Computed values

Within r2SCAN+rVV10, the reaction Hf-O + HF → Hf-F + H-O of one molecule with one Hf-O bond in amorphous HfAl2O5 network (at one 2.12 Å bond picked for a low transition state, with the attacked Hf bonded to 6 O, and the leaving O to 2 Al and 1 Hf at angles of 100° and 106° to the bond, before the molecule comes) (remark: a learned potential made the glass) is found to have a Bader charge of the attacked Hf of 2.61 e and a Bader charge of the leaving O of -1.55 e.
Within r2SCAN+rVV10, one O2 molecule on a defect-free, unsupported hexagonal SiO2 bilayer membrane (in its physisorption well) is found to have a net spin moment of 2 μB.
Within PBEsol ΔSCF on r2SCAN+rVV10 geometries, a Ti atom (bonded to 4 Cl, and to 2 O of the surface) of intact adsorbed TiCl4 on Mo(110), with half a layer of O in threefold hollows (2×1) (coverage 0.89 per nm²) (remark: its lab check passed, but had no case like this; partly dissociated, with a bond stretched by over 18%; its calibration, in a metal, may not carry over; at best metastable, as a reacted form is lower; less sure for a transition metal in a compound) is found to have a core-level Ti 2p3/2 binding energy (from the Fermi level, calibrated to one measured line) of 455.66 eV.
An O atom (neighbours Ga at 1.92 Å (which has 5 O), In at 2.05 Å (5 O), In at 2.16 Å (6 O); 2.69 Å from the defect) at interstitial H (charge -1; as H on metal; nearest metals Zn at 1.5 Å, Ga at 2.1 Å, In at 2.6 Å, In at 3.2 Å and Ga at 3.5 Å) in amorphous In-Ga-Zn oxide (In:Ga:Zn = 2:1:1) was studied in LAK ΔSCF on r2SCAN geometries (remark: not checked against measurements; a learned potential made the glass; usually not the lowest form at this charge; without the cell's charged background, about 0.2 eV higher per unit of positive charge), where its core-level O 1s binding-energy shift (relative to its element's mean in the defect-free film) equals -0.37 eV.
Within r2SCAN with HSE06 band edges, phosphorus substituting for oxygen (P(O)) in rhombohedral FOY in R-3m (remark: this method missed its lab check on levels) is found to have a zero phonon line (electron capture at charge 0) of 3.36 eV, a relaxation energy (electron capture at charge 0) of 0.98 eV, a mean phonon energy (electron capture at charge 0) of 52 meV, a lower bound on the Huang Rhys factor (electron capture at charge 0) of 19.0, a classical barrier to nonradiative capture (electron capture at charge 0) of 1.44 eV and an emission width at 300 K (electron capture at charge 0) of 0.61 eV.
The etch step *AlF + *N + HF(g) + H2O(g) → *AlF-F + *N-H + H2O(g) (HF splitting its H-F bond over AlF and N, with H2O as the proton's relay) on AlN(0001), with three F for every four top Al atoms (at a site with one N that starts bonded to Al at 1.91, Al at 1.93, Al at 1.94 and Al at 1.95 Å, 1.00 nm² cell) was studied in HSE06-D3(BJ)//r2SCAN+rVV10 (remark: not checked against measurements; a better way to the gas may need less; a higher saddle may lie on the way; a lower path may exist; other bonds change too; the polar slab has an unscreened field; the saddle covers only a later part of the step), where its overall barrier (largest rise from any state to a later one, desorption included) equals 3.41 eV.
An O atom (bonded to 3 In and 1 Ga at 1.96 to 2.27 Å) in amorphous In-Ga-Zn oxide (In:Ga:Zn = 4:1:1) (defect-free, quenched sample 3) was studied in HSE06 on r2SCAN geometries (remark: such values missed their lab check; a learned potential made the glass), where its quadrupole coupling C_Q of ¹⁷O equals 2.26 MHz.
freestanding monolayer h-BN with H substituted at the N site was studied in rev-vdW-DF2 (remark: the conduction band edge is a weakly bound state; such values missed their lab check), where its transition level below conduction band (+2/+1) equals 5.52 eV, its transition level below conduction band (+1/0) equals 4.84 eV and its transition level below conduction band (0/-1) equals -0.16 eV.
Within rev-vdW-DF2, CN adsorbed on Cu(111) (0.9 nm² cell) is found to have a work function (1.1 per nm²) of 5.71 eV, a mean Bader charge per adsorbate (1.1 per nm²) of -0.59 e, a work function (4.4 per nm²) of 7.30 eV, a mean Bader charge per adsorbate (4.4 per nm²) of -0.54 e, a work function (5.5 per nm²) of 7.25 eV and a mean Bader charge per adsorbate (5.5 per nm²) of -0.54 e.
Within r2SCAN, vanadium replacing silicon at the Shockley partial of 90° character in Si in Fd-3m (Burgers vector 1/6⟨112⟩, line along ⟨110⟩, glide plane (111), core structure: glide set, with the double-period reconstruction, one defect per 15.4 Å of line) (remark: this method missed its lab check) is found to have a binding energy to the dislocation (positive if they attract, charge -1) of 0.93 eV and a binding energy to the dislocation (positive if they attract, charge 0) of 1.04 eV.
the gas-phase addition Mo((CH3)3CN)2(N(CH3)2)2 + NH3 → Mo((CH3)3CNH)((CH3)3CN)(N(CH3)2)2(NH2) was studied in transition-state theory with Eckart tunneling on PBE0-D3(BJ)//ωB97X-D3(BJ) (remark: not checked against measurements; may be far slower at low pressure), where its log10 of the rate constant in cm³ molecule⁻¹ s⁻¹ (100 °C, high-pressure limit) equals -28.8, its log10 of the rate constant in cm³ molecule⁻¹ s⁻¹ (200 °C, high-pressure limit) equals -25.9, its log10 of the rate constant in cm³ molecule⁻¹ s⁻¹ (300 °C, high-pressure limit) equals -24.0 and its log10 of the rate constant in cm³ molecule⁻¹ s⁻¹ (400 °C, high-pressure limit) equals -22.5.
Within r2SCAN+rVV10, polar orthorhombic (Pca21) ZrO2 with Zn on 9.38% of the cation sites and compensating vacancies on 4.69% of the O sites (stress-free, one quasi-random Zr29Zn3O61 cell) (remark: not checked against measurements) is found to have a Hill bulk modulus of 198 GPa and a Hill shear modulus of 83 GPa.
Within BEEF-vdW on rescaled rev-vdW-DF2 geometries, a substitutional copper impurity on a host site 3.9 Å below the stepped (10-15) face of ruthenium (remark: the same calculation in rev-vdW-DF2 missed its lab check on pure metals) is found to have a substitution energy (Cu taken from solid Cu, Ru returned to solid Ru) of 0.81 eV.
Within HISS, a missing N atom near the SiO2-on-Si3N4 interface (0.7 Å into the amorphous Si3N4 from interface 1, at a site bonded to 3 Si) (remark: one site in one model; the defect moves or rebonds away from this site; the same calculation in HSE06 missed its lab check) is found to have an effective correlation energy U (charge 0) of -0.78 eV.
Within r2SCAN, the antiphase boundary on (110) in InP in F-43m (after sliding sideways from the ideal structure, with 10×10²⁰ free electrons per cm³) (remark: not checked against measurements) is found to have a fault energy of 424 mJ/m².
Lead substituting for hafnium (Pb(Hf)) in monoclinic HfO2 in P21/c (net spin 0 μB at charge 0 and 1 μB at charge -1) was studied in HISS (remark: one charge is never the lowest (negative U); from an extrapolated curve; such barriers missed their lab check, and real ones can be far lower), where its classical capture barrier from the configuration-coordinate curves (electron capture at charge 0) equals 0.32 eV.